Simulation summary

tetragonal FeRh₂Cd [P4/mmm, No. 123] was studied in r2SCAN, where its net magnetization equals 1.2 Bohr magnetons per atom. Dy2IrGa3 [P63/mmc] was studied in r2SCAN (remark: 4f moments left out; the magnetic order is undecided), where its net magnetization equals 0.0 Bohr magnetons per atom. cubic MgTi₄O₈ [F4̄3m, No. 216] was studied in r2SCAN (remark: the magnetic order is undecided), where its net magnetization equals 0.0 Bohr magnetons per atom. Within r2SCAN, orthorhombic CaAg [Cmcm, No. 63] is found to have a net magnetization of 0.0 Bohr magnetons per atom. Within r2SCAN, NbNi15Sb4 [C2/m] is found to have a net magnetization of 0.0 Bohr magnetons per atom. Pd2SeI2 [I41/amd] was studied in optB86b-vdW, where its net magnetization equals 0.0 Bohr magnetons per atom. UCo5 [F-43m] was studied in r2SCAN, where its net magnetization equals 0.9 Bohr magnetons per atom. KLiBeH4 [Pnma] was studied in r2SCAN, where its net magnetization equals 0.0 Bohr magnetons per atom. MoPt [Pmma] was studied in revTPSS, where its net magnetization equals 0.0 Bohr magnetons per atom. trigonal Fe₂Co₃Ga [P3̄m1, No. 164] was studied in r2SCAN, where its net magnetization equals 1.7 Bohr magnetons per atom. trigonal Cd₂ZnTe₂Se [P3m1, No. 156] was studied in r2SCAN+rVV10, where its net magnetization equals 0.0 Bohr magnetons per atom. Within HSEsol, CaFe2O4-type SrY₂O₄ is found to have a net magnetization of 0.0 Bohr magnetons per atom. monoclinic Cu₂Te₃ [C2/m, No. 12] was studied in vdW-DF-cx, where its net magnetization equals 0.0 Bohr magnetons per atom. Within r2SCAN+rVV10, tetragonal B₁₀F₁₂ [I4₁/a, No. 88] is found to have a net magnetization of 0.0 Bohr magnetons per atom. Within HSE06, Ag2HgSiSe4 [I-42m] is found to have a net magnetization of 0.0 Bohr magnetons per atom. tetragonal HoTiSi [P4/nmm, No. 129] was studied in r2SCAN (remark: 4f moments left out), where its net magnetization equals 0.2 Bohr magnetons per atom. Within r2SCAN, orthorhombic Ca₃Al₂Ge₂ [Immm, No. 71] is found to have a net magnetization of 0.0 Bohr magnetons per atom. Within r2SCAN+U, monoclinic Ca₂TaMoO₆ [P2₁/m, No. 11] is found to have a net magnetization of 0.0 Bohr magnetons per atom. Within r2SCAN, pyrochlore Lu₂Sn₂O₇ is found to have a net magnetization of 0.0 Bohr magnetons per atom. monoclinic Cd₂Sb₂O₇ [C2/m, No. 12] was studied in HSE06, where its net magnetization equals 0.0 Bohr magnetons per atom. orthorhombic WOsBe [Ima2, No. 46] was studied in r2SCAN, where its net magnetization equals 0.0 Bohr magnetons per atom. orthorhombic CeFe₂Al₁₀ [Cmcm, No. 63] was studied in r2SCAN, where its net magnetization equals 0.0 Bohr magnetons per atom. hexagonal LaAc₃ [P6₃/mmc, No. 194] was studied in r2SCAN (remark: the magnetic order is undecided), where its net magnetization equals 0.4 Bohr magnetons per atom. orthorhombic SrMgH₄ [Cmc2₁, No. 36] was studied in r2SCAN, where its net magnetization equals 0.0 Bohr magnetons per atom. Within r2SCAN, orthorhombic Ta₃MnB₃ [Cmcm, No. 63] is found to have a net magnetization of 0.2 Bohr magnetons per atom. Within r2SCAN, tetragonal RbNaS [P4/nmm, No. 129] is found to have a net magnetization of 0.0 Bohr magnetons per atom. Within r2SCAN, orthorhombic Dy₄HgS₂ [Cmcm, No. 63] (remark: 4f moments left out) is found to have a net magnetization of 0.0 Bohr magnetons per atom. orthorhombic CaAl₂O₄ [C222₁, No. 20] was studied in r2SCAN, where its net magnetization equals 0.0 Bohr magnetons per atom. FeCo3Ni3 [P63/m] was studied in r2SCAN, where its net magnetization equals 1.4 Bohr magnetons per atom. orthorhombic MgPd₂Sn₂ [Pmmn, No. 59] was studied in r2SCAN, where its net magnetization equals 0.0 Bohr magnetons per atom. Within r2SCAN, delafossite CuInO₂ [R3̄m, No. 166] is found to have a net magnetization of 0.0 Bohr magnetons per atom. Within r2SCAN+rVV10, monoclinic (NH₄)₂(HSO₄)(H₂PO₄) [P2₁, No. 4] is found to have a net magnetization of 0.0 Bohr magnetons per atom.